Task: estimate the r2SCAN result for GaNbRhRu in F-43m.
Answer: imaginary part of the interband dielectric function at 0.5 eV 40, imaginary part of the interband dielectric function at 0.75 eV 26, imaginary part of the interband dielectric function at 1 eV 16, imaginary part of the interband dielectric function at 1.25 eV 11, imaginary part of the interband dielectric function at 1.5 eV 13 and imaginary part of the interband dielectric function at 2 eV 21